Compound & Symmetry & Case & Functional & Remark & m$_{e}$* [mₑ] \\
\hline
LuTaO4 & Cmc21 & - & r2SCAN & - & 1.64 \\
AlInB$_{2}$As$_{4}$ & I-42m & - & v2-sregTM & - & 0.23 \\
Ag$_{4}$SiGeS$_{6}$ & Cm & 8 GPa & TPSS & doubtful & 0.45 \\
C5N4 & R3c & - & rev-vdW-DF2 & doubtful & 2.35 \\
ordered Mg$_{0.25}$Zn$_{0.75}$Te & P3m1 & - & vdW-DF-cx & - & 0.10 \\
lanthanum lutetium scandium selenide LaLuSc$_{2}$Se$_{6}$ & P3m1 & uniaxial strain ε = -4.5% along [1-100] & PBEsol & doubtful & 0.62 \\
Cu$_{4}$Mg$_{2}$SiGeS$_{6}$Se$_{2}$ & Cm & 15 GPa & r2SCAN & - & 0.41 \\
RuAsTe & P2$_{1}$ & - & PBEsol & - & 0.57 \\